First-principles data

RPBE gives ruthenium substituted for silicon at the (103)[010] symmetrical tilt grain boundary in C11b-structured WSi₂ (A = 1.00 nm² per solute) (remark: not checked against measurements; the solute relaxes over 1 Å off that site) an E_seg,min (from a substitutional site in bulk WSi₂, negative if bound) of -1.76 eV.